First-principles data

* monoclinic hafnia, Ru dopant on a Hf site (Ru_Hf), charge -1, spin 1/2, about C1 symmetry, nucleus: O with 1 Ru at 1.99 Å and 2 Hf at 2.01 to 2.11 Å, 1.99 Å from the atom with the most spin: r2SCAN on HSE06 geometries (remark: in a test radical the isotropic part was over 25% off the all-electron value) isotropic hyperfine interaction with the oxygen-17 nucleus -1.82 MHz, electron–nuclear dipolar coupling constant T for ¹⁷O (A∥ = A_iso + 2T) -6.26 MHz
* alpha-quartz silica (space group P3221, no. 154), Pb dopant on a Si site (Pb_Si), charge +1, spin 1/2, about C1 symmetry, nucleus: O with 2 Si at 1.59 to 1.64 Å, 2.49 Å from the atom with the most spin: HSE06 (remark: HSE06, which gave the structure, may spread the hole too far) isotropic hyperfine interaction with the oxygen-17 nucleus -4.27 MHz, electron–nuclear dipolar coupling constant T for ¹⁷O (A∥ = A_iso + 2T) -15.1 MHz, CQ(¹⁷O) -4.87 MHz, quadrupolar asymmetry parameter ηQ 0.52, Voronoi atomic spin population ρ 0.082 electrons, s-projected spin magnetization within the atom's PAW sphere 0.001 electrons
* monoclinic IGZO (space group P2/m, no. 10), Li dopant on a Zn site paired with a F dopant on an O site (Li_Zn–F_O), Ga and Zn ordered in rows, charge +2, spin 1, on the O site with 3 In and 1 Zn at a mean 2.12 Å, about C1 symmetry, nucleus: O with 1 Ga at 1.91 Å, 1 Li at 1.96 Å and 1 Zn at 2.03 Å, with the most spin, mean of 2 alike: r2SCAN on HSE06 geometries (remark: in a test radical the isotropic part was over 25% off the all-electron value) isotropic hyperfine interaction with the oxygen-17 nucleus -42.8 MHz, electron–nuclear dipolar coupling constant T for ¹⁷O (A∥ = A_iso + 2T) -52.3 MHz
* α-aluminum oxide (space group R-3c, no. 167), O vacancy paired with a C dopant on an Al site (V_O–C_Al), charge 0, spin 1/2, about C1 symmetry, nucleus: O with 3 Al at 1.76 to 1.84 Å, 2.75 Å from the atom with the most spin: HSE06 (remark: this charge is never the stable one) isotropic hyperfine interaction with the oxygen-17 nucleus -9.94 MHz, electron–nuclear dipolar coupling constant T for ¹⁷O (A∥ = A_iso + 2T) -3.20 MHz, CQ(¹⁷O) 3.76 MHz, quadrupolar asymmetry parameter ηQ 0.51, Voronoi atomic spin population ρ 0.021 electrons, s-projected spin magnetization within the atom's PAW sphere 0.001 electrons